First-principles data

TiO2 (Cmmm), Bi substituting for Ti (site 2 of 2), under +3% of biaxial strain in the (110) plane, 1 in 8 by DFT-LDA (remark: doubtful) -> net μ_spin per cell 0.428 μ_B, largest on-site spin moment 0.050 μ_B
germanium(IV) nitride (I4̄3d), neutral fluorine in an interstitial position, 28-atom supercell by DFT (PBEsol) -> net μ_spin per cell 1 μ_B, largest on-site spin moment 0.049 μ_B
wurtzite AlN (P63mc), neutral Al vacancy, 36-atom cell by PBE0@PBE (remark: doubtful) -> net μ_spin per cell 3 μ_B
AlVSe4 (I-4), Mo substituting for V, 1 in 5 by DFT (PBE) (remark: doubtful: the moment doesn't fit the electron count, so bands are partly filled on this k-mesh) -> net μ_spin per cell 0.739 μ_B, largest on-site spin moment 0.411 μ_B
MgS₂Se₂Zn₃ (P3m1), indium on the zinc site (next to 4 Se), sublattice concentration 1/12 by TPSS (remark: doubtful: the moment doesn't fit the electron count, so bands are partly filled on this k-mesh) -> net μ_spin per cell 0.668 μ_B, largest on-site spin moment 0.153 μ_B
PtS₂Se₂Sn (P3m1), phosphorus on the selenium site (site 1 of 2), sublattice concentration 1/8 by DFT (PBE) (remark: doubtful: the moment doesn't fit the electron count, so bands are partly filled on this k-mesh) -> net μ_spin per cell 0.778 μ_B, largest on-site spin moment 0.208 μ_B
As₃GaIn₃P (Amm2), neutral arsenic self-interstitial, 32-atom supercell by DFT-LDA (remark: doubtful) -> net μ_spin per cell 0.220 μ_B, largest on-site spin moment 0.036 μ_B
M'-yttrium tantalate (P2/c), neutral missing yttrium atom, 24-atom supercell by r2SCAN meta-GGA -> net μ_spin per cell 3 μ_B, largest on-site spin moment 0.469 μ_B
wurtzite gallium(III) nitride, neutral missing nitrogen atom, 36-atom supercell by DFT (PBEsol) (remark: doubtful) -> net μ_spin per cell 0.410 μ_B, largest on-site spin moment 0.034 μ_B
AsGa₃P₂ (Imm2), neutral antisite gallium on the arsenic sublattice, 30-atom supercell by rSCAN (remark: doubtful: the moment doesn't fit the electron count, so bands are partly filled on this k-mesh) -> net μ_spin per cell 0.967 μ_B, largest on-site spin moment 0.117 μ_B
geikielite (MgTiO3) (R-3), N substituting for O, 4.17% N by DFT (PBE) -> net μ_spin per cell 1 μ_B, largest on-site spin moment 0.864 μ_B
Mg₂S₃Se₃SnZn₃ (P31m), arsenic on the selenium site, sublattice concentration 1/9 by DFT (PBE) (remark: doubtful) -> net μ_spin per cell 0.500 μ_B, largest on-site spin moment 0.074 μ_B
AlGa₂InO₆ (R3), mercury on the indium site, sublattice concentration 1/4 by DFT (PBEsol) -> net μ_spin per cell 0.999 μ_B, largest on-site spin moment 0.151 μ_B
boron nitride, germanium on the nitrogen site in a sheet, sublattice concentration 1/16 by optB86b-vdW -> net μ_spin per cell 1 μ_B, largest on-site spin moment 0.340 μ_B
Al₃As₅Ga₃Sb (P1), neutral antisite antimony on the aluminum sublattice (site 2 of 3), 24-atom supercell by r2SCAN meta-GGA -> net μ_spin per cell 0.001 μ_B, largest on-site spin moment 0.000 μ_B
GeO2 (I41/amd), N substituting for O, 1 in 20 by DFT (PBEsol) -> net μ_spin per cell 1 μ_B, largest on-site spin moment 0.608 μ_B
GaInO₃ (Cm), mercury on the indium site (6-fold site), sublattice concentration 1/6 by DFT (PBEsol) -> net μ_spin per cell 1 μ_B, largest on-site spin moment 0.213 μ_B
θ-aluminum oxide, fluorine on the oxygen site (site 2 of 3), 8.33% F substitution by mBJ -> net μ_spin per cell 1 μ_B, largest on-site spin moment 0.102 μ_B
Al₅GaN₆ (P31m), zinc on the aluminum site (site 2 of 2), 20% Zn substitution by DFT-LDA (remark: doubtful) -> net μ_spin per cell 0.137 μ_B, largest on-site spin moment 0.024 μ_B
AsIn₅Sb₄ (I4̄m2), titanium on the indium site (site 3 of 3), 20% Ti substitution by DFT (PBEsol) -> net μ_spin per cell 0.920 μ_B, largest on-site spin moment 0.755 μ_B
SbNi2AlO6 (R3), Zn substituting for Al, 1 in 4 by DFT (PBE) (remark: doubtful) -> net μ_spin per cell 1 μ_B
Ge₅N₈Si (Pm), neutral missing germanium atom (site 3 of 5), 28-atom supercell by r2SCAN meta-GGA -> net μ_spin per cell 4 μ_B
Al₂GaInO₆ (Cm), neutral missing aluminum atom (6-fold site), 30-atom supercell by DFT (PBE) -> net μ_spin per cell 3 μ_B, largest on-site spin moment 0.537 μ_B
Ba₂ClCuO₂ (R3̄m), palladium on the copper site, sublattice concentration 1/4 by DFT (PBE) -> net μ_spin per cell 1 μ_B, largest on-site spin moment 0.472 μ_B
Ge3Si3N8 (P-6), neutral N vacancy (next to 3 Ge), 28-atom cell by r2SCAN meta-GGA -> net μ_spin per cell 1 μ_B, largest on-site spin moment 0.142 μ_B
As₂In₅P₃ (Cm), neutral missing phosphorus atom (site 1 of 2), 30-atom supercell by DFT (PBEsol) (remark: doubtful) -> net μ_spin per cell 0.443 μ_B, largest on-site spin moment 0.078 μ_B
aluminium fluoride (Pm3̄m), neutral missing fluorine atom, 32-atom supercell by DFT (PBEsol) (remark: doubtful) -> net μ_spin per cell 1 μ_B
BST50 (Pm), neutral missing oxygen atom (site 1 of 4), 30-atom supercell by DFT (PBE) (remark: doubtful) -> net μ_spin per cell 0.190 μ_B, largest on-site spin moment 0.147 μ_B
Zn2SSe (P3m1), neutral Zn vacancy (site 6 of 6), 36-atom cell by DFT (PBE) (remark: doubtful: the moment doesn't fit the electron count, so bands are partly filled on this k-mesh) -> net μ_spin per cell 0.690 μ_B, largest on-site spin moment 0.058 μ_B
AlGaO₃ (R32), neutral missing aluminum atom, 40-atom supercell by r2SCAN meta-GGA -> net μ_spin per cell 3 μ_B, largest on-site spin moment 0.527 μ_B
GeSi2O6 (C2), Sb substituting for Ge, 1 in 4 by LAK -> net μ_spin per cell 1 μ_B, largest on-site spin moment 0.228 μ_B
B1 sodium fluoride, neutral sodium self-interstitial, 32-atom supercell by r2SCAN meta-GGA (remark: doubtful) -> net μ_spin per cell 0.342 μ_B, largest on-site spin moment 0.004 μ_B